Computed values

## amorphous InGaZnO4 (cooled at 270 K/ps), O atom (bonded to 2 In and 1 Zn; 3.11 Å from the defect) at interstitial H (charge -1; as H on metal; nearest metals In at 1.8 Å, In at 2.8 Å, Zn at 3.1 Å, Ga at 3.1 Å and Zn at 3.3 Å)
r2SCAN results
remark: such values missed their lab check; a learned potential made the glass; usually not the lowest form at this charge; the sign means little, as η is near 1
C_Q(¹⁷O): 5.28 MHz
electric field gradient asymmetry parameter: 0.97